Calculated properties

According to r²SCAN+rVV10, a free-standing (100) slab of tetragonal (P42/nmc) HfO2 with 8 cation layers (HCl adsorbed on both surfaces at 1 per 37 Å² each, indexed to lattice parameters 3.6, 3.6 and 5.2 Å) (remark: not checked against measurements) has a cation interlayer relaxation Δd_1,2 vs. bulk (counted from the surface inward, top and bottom averaged) of -18.8 %, a cation interlayer relaxation Δd_2,3 vs. bulk (counted from the surface inward, top and bottom averaged) of 13.7 %, a cation interlayer relaxation Δd_3,4 vs. bulk (counted from the surface inward, top and bottom averaged) of -8.0 % and a cation interlayer relaxation Δd_4,5 vs. bulk (counted from the surface inward, top and bottom averaged) of 7.6 %.
According to r²SCAN+rVV10, a freestanding (111)-oriented cubic Fm-3m ZrO2 thin film with a thickness of 3 cation layers (clean slab with symmetry constraints) (remark: this method missed its lab check; keeps its phase only while its symmetry is held) has a cation interlayer relaxation Δd_1,2 vs. bulk (counted from the surface inward, top and bottom averaged) of -1.2 %.
According to r²SCAN+rVV10, an isolated slab with 5 metal-atom layers built from bulk P21/c Hf0.5Zr0.5O2 in the (111) orientation (alternating Hf/Zr planes, (2×1) surface cell, no adsorbates) (remark: this method missed its lab check) has a cation interlayer relaxation Δd_1,2 vs. bulk (counted from the surface inward, top and bottom averaged) of -0.2 % and a cation interlayer relaxation Δd_2,3 vs. bulk (counted from the surface inward, top and bottom averaged) of 0.2 %.